When a sheet of Mg2MnCl6 [C2/m] (2 layers) is calculated with r²SCAN+rVV10, the calculated E_gap is 3.11 eV.
We ran r2SCAN on trigonal potassium calcium bismuth iodide (KCaBiI6) [P312] and found that its average volume per atom is 46.9 Å3/atom.
When the (001) surface of monoclinic Pd-Au-In compound Pd8AuIn2 [C2/m] (18.1 Å thick film) is calculated with PET-MAD-S 1.6 (machine-learned potential), the surface formation energy is 1.50 J/m^2.
When the (100) surface of tetragonal Mg-La-Zn-In compound MgLaZn2In [I-4m2] (8.8 Å thick film) is calculated with MS0, the vacuum work function is 3.59 eV.
We ran r²SCAN+D3(BJ) on Al8SiCN4S2 [Amm2] and found that its calculated E_gap is 0.00 eV.
We ran HSE06 on cubic Y-Sc compound YSc7 [Fm-3m] and found that its mean density of states in a window of roughly ±0.4 eV centred on E_F is 1.429 states/eV per atom.
We ran PET-OMat-S (machine-learned potential) on Co2Ni2PdSi10 [Imm2] and found that its B_0 is 147 GPa.
When the (10-10) surface of LaAg3Sb2 [P-3m1] (12.0 Å film) is calculated with HSE06, the vacuum work function is 4.23 eV.
When tetragonal Ni-Cu-In compound Ni2CuIn [I-4m2] is calculated with OFR2, the mean density of states in a window of roughly ±0.4 eV centred on E_F is 0.786 states/eV per atom.
When Pd5CuGa6 [C2/m] is calculated with r2SCAN, the a-axis length is 4.333 angstrom, the b is 13.07 angstrom and the lattice parameter c is 6.097 angstrom.
We ran PBEsol on tetragonal W-Pd-Ag compound WPd2Ag [P4/mmm] and found that its average volume per atom is 15.2 Å3/atom.
When tetragonal Rh-Co-Al compound Rh5CoAl4 [P4/mmm] is calculated with PBEsol, the minimum optical phonon frequency ω_min at the Γ point (imaginary modes negative) is 78.33 cm⁻¹.
When a neutral N vacancy (site 1 of 4) in monoclinic yttrium scandium gallium nitride (Y6ScGaN8) [P2/m] (32-atom host supercell, chemical potentials taken from the elemental phases) is calculated with SevenNet-0 (machine-learned potential), the defect formation energy is 3.05 eV.
We ran r2SCAN on triclinic Pd-Pt-Au compound Pd13Pt2Au18 [P1] (dopants close together) (remark: doubtful: it includes the strain energy of another functional's geometry) and found that its pairwise interaction energy ΔE_int (positive = repulsive) is 0.045 eV.
We ran r2SCAN on the (110) surface of cubic Ti-Pd-Zn-Al compound TiPdZnAl [F-43m] (6.5 Å thick film) and found that its mean density of states in a window of roughly ±0.2 eV centred on E_F is 0.644 states/eV per atom.
We ran r2SCAN on V substituting for Ta (site 1 of 2) in Ta2W2MoSi10 [Fmm2] (1 in 6) and found that its a-axis length is 4.566 angstrom, its b is 7.908 angstrom, its lattice parameter c is 22.78 angstrom, its average distance from the dopant site to its 10 nearest neighbors is 2.592 angstrom and its per-atom volume change ΔV/V_0 is -0.869 %.
We ran r²SCAN+SOC on a neutral La vacancy (10-fold site) in La8Ge5Bi [I-4] (28-atom cell, from the pure elements) and found that its defect formation energy is 2.55 eV.
When the (010) surface of orthorhombic Ta-Au compound TaAu5 [Amm2] (5.6 Å thick film) is calculated with HSE06 (remark: doubtful: the cells may differ in a second way, such as a distortion that only some of them made, so their differences needn't come from the stated change), the vacuum work function is 4.98 eV.
We ran PBEsol on a Mn dopant on a Na site in cubic rubidium sodium indium fluoride (Rb2NaInF6) [Fm-3m] (1 in every 4 substituted) (remark: doubtful: the moment doesn't fit the electron count, so bands are partly filled on this k-mesh) and found that its total spin moment per cell is 5.407 μ_B and its highest spin magnetic moment among all atomic sites is 4.359 μ_B.
When a Si dopant on a C site in hexagonal titanium platinum carbide (Ti3PtC2) [P63/mmc] (1 in every 16 substituted) is calculated with HSE06, the mean density of states in a window of roughly ±0.4 eV centred on E_F is 0.393 states/eV per atom.
When tetragonal Zr-Ni-Li-Ag compound Zr4Ni4LiAg [P4/m] is calculated with SevenNet-l3i5 (machine-learned potential), the E_form is -0.36 eV atom⁻¹.
When Ag2SnSeTe2 [Cm] is calculated with PBEsol, the a-axis length is 7.588 angstrom, the b is 13.37 angstrom and the lattice parameter c is 7.219 angstrom.
When orthorhombic manganese chromium tantalum oxide (MnCr2TaO8) [Cmmm] is calculated with HSE06 (remark: not the ground state; doubtful), the calculated E_gap is 0.35 eV.
We ran PBEsol on tetragonal Ta-Nb-Mn-In compound Ta5Nb3Mn4In4 [I4mm] and found that its mean density of states in a window of roughly ±0.4 eV centred on E_F is 0.727 states/eV per atom and its formation energy referenced to the P4/mmm phases of Nb2MnIn and Ta2MnIn is -0.572 meV per atom.